formula & theory & equivalent oxide thickness [nm] \\
\hline
threefold vacancy beside Sr in HfO2, 4 nm on 1 nm of SiO2 with a dipole of +0.2 V & GGA-PBEsol & 1.90 \\